* Bi2Se3O10 (C2/c), P substituting for O (site 4 of 5), 1 in 20: DD-r2SCANH computed largest gap near EF 3.488 eV, computed HOMO-LUMO energy gap ΔEHL 3.488 eV, total magnetic moment per cell 1 Bohr magnetons, largest single-site spin moment (m_max) 0.411 Bohr magnetons
* intermetallic MoFeRh14 (P4/mmm), Fe(Rh)^{×} defect (site 4 of 5), supercell of 32 atoms: DFT-PBEsol DOS near EF (about ±0.4 eV) 1.217 states/eV per atom, electron spin polarization in an energy window around EF 2.69 %, largest single-site spin moment (m_max) 2.863 Bohr magnetons
* lead oxide (Pb3O4) (Pbam), Nb(Pb) defect (site 1 of 2), 1 in every 12 substituted: r2SCAN0 (remark: doubtful: the run may have ended in a false, metastable or unconverged electronic or spin state) computed largest gap near EF 0.754 eV, computed HOMO-LUMO energy gap ΔEHL 0.000 eV, total magnetic moment per cell 0.000 Bohr magnetons, largest single-site spin moment (m_max) 0.000 Bohr magnetons; vs lab value: undoped Pb3O4 (red lead, P42/mbc): band gap 2.14 eV
* ZrW2O8 (P-3m1): HSE06+D3(BJ) computed bandgap 4.87 eV; vs lab value: ZrW2O8 (P213): band gap 4.0 eV (powder)
* intermetallic Mg2AuAg (Fm-3m): vdW-DF-cx (remark: doubtful: it includes the strain energy of another functional's geometry) formation energy -0.44 eV per atom
* intermetallic Ni4Cu3Zn (I4/mmm), (100) facet, d_slab = 7.9 Å: HISS computed bandgap 0.00 eV
* SrAu4Sb (F-43m), neutral Sr vacancy, 24-atom cell, from the pure elements: optPBE-vdW formation energy 3.50 eV
* MgCd2Zn2O5 (Cm), Hg substituting for Zn (site 2 of 2), 1 in 6: DFT-r2SCAN energy of substitution 2.82 eV
* Ti4AlN3 MAX phase, Cu(Ti) defect (6-fold site), 12.5% Cu doping: BEEF-vdW computed HOMO-LUMO energy gap ΔEHL 0.000 eV
* MnNi3Sn8 (P422): DFT-r2SCAN formation energy -0.01 eV per atom
* lanthanum indium silicide (La2InSi2) (P4/mbm), Ga(Si) defect, 1 in every 12 substituted: r2SCAN+SOC DOS near EF (about ±0.4 eV) 0.434 states/eV per atom
* intermetallic YCuIn (P31m), Fe(Cu) defect (next to 3 In and 6 Y), 1 in every 9 substituted: DFT-r2SCAN DOS near EF (about ±0.4 eV) 0.474 states/eV per atom, electron spin polarization in an energy window around EF -7.90 %, total magnetic moment per cell 2.019 Bohr magnetons, largest single-site spin moment (m_max) 2.698 Bohr magnetons
* barium strontium platinum silicide (BaSrPtSi), film, in (11-20) orientation,, thickness: approx. 11 Å, indexing: ordered cell, substitution: La for outermost Ba: DFT-HSE06 WF 3.00 eV
* Mo3ReS6Se2 (Pmm2), V(S)^{×} defect (next to 2 Mo and 1 Re), 24-atom cell, chemical potentials of the pure elements: rev-vdW-DF2 formation energy 2.06 eV
* hafnium cobalt silicide (HfCoSi) (Pnma), Si(i)^{×} defect, supercell of 24 atoms: r2SCAN-L DOS near EF (about ±0.4 eV) 0.495 states/eV per atom
* chromium selenide (Cr3Se8) (R-3), V(Cr)^{×} defect, supercell of 33 atoms: DFT-PBEsol mean outward relaxation of the nearest neighbours around the defect 0.053 Å, largest displacement of a host atom 0.167 Å